[HSE06] B2 Cu2 S1 Se1 Te2 [C2]: computed band gap = 1.8 eV